First-principles data

isolated neutral Zr–Ba atom pair, zero of energy at infinitely separated atoms, lowest electronic state obtained by scalar-relativistic Hartree-Fock (remark: not checked against measurements) → interaction energy (1.4 Å apart) 64.71 eV, interaction energy (1.5 Å apart) 44.75 eV, interaction energy (1.6 Å apart) 31.15 eV, interaction energy (1.8 Å apart) 15.25 eV, interaction energy (2 Å apart) 7.430 eV, interaction energy (2.2 Å apart) 3.630 eV
an isolated pair of neutral Rb and Xe atoms, lowest electronic state found, relative to the separate atoms by scalar-relativistic MP2 (remark: not checked against measurements) → interaction energy (4 Å apart) 0.035 eV
isolated neutral S–Cu atom pair, zero of energy at infinitely separated atoms, lowest electronic state obtained by scalar-relativistic LDA (remark: not checked against measurements) → interaction energy (1.8 Å apart) -3.521 eV
isolated neutral Ti–In atom pair, zero of energy at infinitely separated atoms, lowest electronic state obtained by scalar-relativistic r2SCAN (remark: not checked against measurements; r2SCAN's free Ti atom has a configuration that isn't the lowest in CCSD(T)) → interaction energy (1.6 Å apart) 13.87 eV, interaction energy (1.8 Å apart) 5.985 eV, interaction energy (2 Å apart) 1.820 eV, interaction energy (2.2 Å apart) -0.204 eV, interaction energy (2.4 Å apart) -1.093 eV
isolated neutral B–Hg atom pair, zero of energy at infinitely separated atoms, lowest electronic state obtained by scalar-relativistic Hartree-Fock (remark: not checked against measurements) → interaction energy (1.1 Å apart) 33.70 eV, interaction energy (1.2 Å apart) 22.28 eV, interaction energy (1.3 Å apart) 14.82 eV, interaction energy (1.4 Å apart) 9.905 eV, interaction energy (1.5 Å apart) 6.653 eV, interaction energy (1.6 Å apart) 4.523 eV
isolated neutral Rh–Ir atom pair, zero of energy at infinitely separated atoms, lowest electronic state obtained by scalar-relativistic Hartree-Fock (remark: not checked against measurements; lacks spin-orbit coupling, which matters here) → interaction energy (1.1 Å apart) 150.9 eV, interaction energy (1.2 Å apart) 92.83 eV, interaction energy (1.3 Å apart) 57.81 eV, interaction energy (1.4 Å apart) 36.70 eV, interaction energy (1.5 Å apart) 23.29 eV, interaction energy (1.6 Å apart) 15.18 eV
isolated neutral Co–Pb atom pair, zero of energy at infinitely separated atoms, lowest electronic state obtained by scalar-relativistic r2SCAN (remark: not checked against measurements) → interaction energy (0.8 Å apart) 481.3 eV, interaction energy (0.9 Å apart) 297.5 eV
isolated neutral Y–Os atom pair, zero of energy at infinitely separated atoms, lowest electronic state obtained by scalar-relativistic ωB97M-V (remark: not checked against measurements) → interaction energy (0.8 Å apart) 617.8 eV, interaction energy (0.9 Å apart) 371.4 eV, interaction energy (1 Å apart) 224.4 eV
isolated neutral Ca–Nb atom pair, zero of energy at infinitely separated atoms, lowest electronic state obtained by scalar-relativistic PBE0 (remark: not checked against measurements) → interaction energy (2 Å apart) 1.370 eV, interaction energy (2.2 Å apart) 0.112 eV, interaction energy (2.4 Å apart) -0.563 eV
isolated neutral Ca–Cs atom pair, zero of energy at infinitely separated atoms, lowest electronic state obtained by scalar-relativistic CCSD(T) (remark: not checked against measurements; less sure, as one determinant describes the pair poorly) → interaction energy (1.8 Å apart) 15.44 eV
an isolated pair of neutral V and Xe atoms, lowest electronic state found, relative to the separate atoms by scalar-relativistic MP2 (remark: not checked against measurements) → interaction energy (1.5 Å apart) 26.21 eV, interaction energy (1.6 Å apart) 17.95 eV, interaction energy (1.8 Å apart) 8.419 eV, interaction energy (2 Å apart) 4.081 eV, interaction energy (2.2 Å apart) 1.810 eV, interaction energy (2.4 Å apart) 0.734 eV
isolated neutral As–Pt atom pair, zero of energy at infinitely separated atoms, lowest electronic state obtained by scalar-relativistic LDA (remark: not checked against measurements; lacks spin-orbit coupling, which matters here) → interaction energy (1.8 Å apart) -2.497 eV, interaction energy (2 Å apart) -4.884 eV